Simulation summary

Mn at the Σ19 (331)[1-10] symmetric tilt grain boundary in fcc Cu, substituting for Cu, 3.59 solute atoms per nm²; DFT (r2SCAN); smallest distance between two Mn atoms 2.53 Å; nearest-neighbour Mn–Cu spacing (minimum) 2.63 Å; Bader charge on the manganese solute 0.58 e; increase in normal expansion over the pure, solute-free grain boundary 0.06 Å; Mn solute magnetic moment 3.87 μB